Computed values

When rock salt TiC (single point on the r2SCAN geometry) is calculated with RPA, the E_coh is 6.75 eV/atom. Measurements on it find a cohesive energy of 7.3 eV per atom (rock salt).
When CsCuZrS3 (Cmcm) is calculated with r²SCAN+rVV10, the E_coh is 4.88 eV/atom.
When Ru2Si3 (Pbcn) is calculated with DFT-r2SCAN, the E_coh is 5.94 eV/atom.
We ran DFT-r2SCAN on NaBaP3O9 (P212121) and found that its E_coh is 5.40 eV/atom.
We ran r²SCAN+rVV10 on pyrochlore Cd2Re2O7 and found that its E_coh is 5.10 eV/atom.
When AlN (F-43m) is calculated with DFT-r2SCAN, the E_coh is 5.80 eV/atom. When AlN (P63mc) is measured, the cohesive energy is 263.6 kcal/mol.
We ran RPA on B1 MnO (geometry optimized at the r²SCAN+U level) and found that its E_coh is 4.44 eV/atom. As measured, it has a cohesive energy of 915.1 kJ/mol (298 K).
When NaH (Fm-3m) is calculated with DFT-r2SCAN, the E_coh is 1.99 eV/atom. Measurements on it find a cohesive energy of 1.99 eV per atom (atomization energy per formula unit).
We ran r²SCAN+rVV10 on defect chalcopyrite ZnGa2Se4 (I-4) and found that its E_coh is 3.41 eV/atom.
When PbCl2-type ThS2 (Pnma) is calculated with r²SCAN+rVV10, the E_coh is 6.50 eV/atom. Experiment gives it a cohesive energy of 6.15 eV per atom (heats of formation).
We ran r²SCAN+rVV10 on CsLaP4O12 (P21) and found that its E_coh is 5.66 eV/atom.
We ran r²SCAN+rVV10 on ilmenite NaBiO3 and found that its E_coh is 3.77 eV/atom.